rutile SnO2 (P4_2/mnm), Co at the Sn position, charge +1, spin 1, about C2v symmetry, nucleus: O with 1 Co at 1.91 Å and 2 Sn at 2.09 to 2.11 Å, 1.91 Å from the atom with the most spin, mean of 4 alike; HSE06 (remark: the ground state is unsure); a_iso(¹⁷O) -3.82 MHz; A_dip(¹⁷O) (A∥ = A_iso + 2A_dip) -7.16 MHz; ¹⁷O quadrupole coupling constant 7.12 MHz; η_EFG 0.74; integrated spin magnetization in the atom's Voronoi volume 0.026 electrons; s-projected spin magnetization within the atom's PAW sphere 0.001 electrons